Calculated properties

Q: What does r²SCAN give for Ta at the Σ9 (221)[1-10] symmetric tilt grain boundary in bcc Mo (most stable site, one solute atom per 0.89 nm²)?
A: The distance between the tantalum solute and its closest molybdenum neighbor is 2.75 angstrom, the QTAIM charge of the Ta solute is 0.76 e and the Voronoi polyhedral volume of the Ta solute atom is 19.2 Å3.